Computed values

formula	space group	case	theory	remark	surface energy [J/m²]
Ca2Sn2AsP	P4mm	(110) surface, 11.8 Å film	DFT-PBEsol	-	0.5
(10-11) SrPtO3 surface	R-3, no. 148	9.2 Å film	BLYP	doubtful: it includes the strain energy of another functional's geometry	0.8
Cu3Ge (tricopper germanide)	P6_3/mmc, no. 194	(10-10) surface plane, 13.6 Å film	HSE12s	doubtful: it includes the strain energy of another functional's geometry	1.1
(001) Sr4Ag surface	I4/m, no. 87	6.0 Å film	PET-OMat-S (machine-learned potential)	-	0.4
IrPt4Pd3	I4/mmm	(100) surface, 9.7 Å film	BEEF-vdW	doubtful: it includes the strain energy of another functional's geometry	1.8
(11-20) In3AlN3P surface	P3m1, no. 156	7.1 Å film	CHGNet 0.3.0 (machine-learned potential)	-	0.4
Li6UO6 (hexalithium uranate)	R-3m, no. 166	(10-11) surface plane, 5.2 Å film	MACE-MPA-0 (machine-learned potential)	-	0.5
(100) V7Mo2 surface	C2/m, no. 12	4.5 Å film	DFT (r2SCAN)	-	3.0
(0001) Cu3Sn surface	P6_3/mmc, no. 194	4.2 Å film	DFT (r2SCAN)	-	1.0
(100) CsBi2F7 surface	Cmmm, no. 65	7.3 Å film	hybrid DFT (HSE06)	-	0.2
(001) Ni4Au3 surface	I4/mmm, no. 139	12.1 Å film	PET-OMat-S (machine-learned potential)	-	0.8
(110) ordered Cd0.75Zn0.25Te surface	Pmc2_1, no. 26	8.6 Å film	SOGGA	doubtful: it includes the strain energy of another functional's geometry	0.4
(10-10) Pd2Ag7 surface	P-31m, no. 162	12.8 Å film	r2SCAN+SOC	doubtful: it includes the strain energy of another functional's geometry	1.3
(100) TiRuSi surface	Pnma, no. 62	6.0 Å film	MS0	doubtful: it includes the strain energy of another functional's geometry	2.8
(110) CrNiN2 surface	I-42d, no. 122	7.6 Å film	DFT (LDA)	doubtful: it includes the strain energy of another functional's geometry	1.9
(110) PdCuZnAl surface	F-43m, no. 216	10.6 Å film	DFT (r2SCAN)	-	1.4
LaPtGe3	I4mm	(100) surface, 9.0 Å film	DFT (r2SCAN)	-	0.8
ScPtCu	I4mm	(100) surface, 8.4 Å film	SevenNet-l3i5 (machine-learned potential)	-	1.5
(010) Cu2CdGeSSe3 surface	Cm, no. 8	12.0 Å film	DFT (r2SCAN)	-	0.5
(100) YAgSSe surface	P2_1, no. 4	12.5 Å film	N12-SX	doubtful: it includes the strain energy of another functional's geometry	0.5
HfZrBi	Pnma	(100) surface, 11.2 Å film	DFT (r2SCAN)	-	1.7
(110) BaAg2Sb2 surface	P4/nmm, no. 129	9.5 Å film	SevenNet-0 (machine-learned potential)	-	0.3
CoNiCu2	R3m	(11-20) surface, 7.4 Å film	EAM (force field)	-	1.9
Pt3Pd2	I4/mmm	(110) surface, 7.8 Å film	EAM (force field)	-	2.1